Simulation summary

Al1 O5 Ti2 (C2/m, #12) by r²SCAN → density 3.88 g/cm³, energy above competing phases 32 meV/atom, cohesive energy 6.64 eV/atom, states at Fermi level 0.26 per eV per atom
Hf3 Sc1 (P63/mmc, #194) by Eliashberg theory (on r2SCAN's linear response, with PBEsol's spin-orbit correction) → Sommerfeld coefficient γ in r2SCAN, with any correction for spin-orbit coupling 8.33 mJ/(mol K²), superconducting temperature by anisotropic Eliashberg theory in r2SCAN, with any correction for spin-orbit coupling 0.0 K, electron-phonon coupling λ 0.34, superconducting temperature by isotropic Eliashberg theory 0.0 K, product of λ and the phonons' mean square energy in r2SCAN, with any correction for spin-orbit coupling 77 meV², logarithmic mean energy of the phonons that couple in r2SCAN, with any correction for spin-orbit coupling 13.0 meV
MgGa2SnN4 (I-42m) by r²SCAN (remark: without LO-TO splitting) → highest zone-center phonon 668 cm-1
Rb2PaF7 (C2/c) by DD-RSH-CAM with spin-orbit coupling → theoretical band gap 10.25 eV